Within r2SCAN meta-GGA, Ga2Al2AsSb3 (R3m) is found to have a hole mass (harmonic mean over directions) of 0.137 m_e.
Within revPBE, BAlPSb (Pmm2) is found to have a computed band gap of 0.00 eV.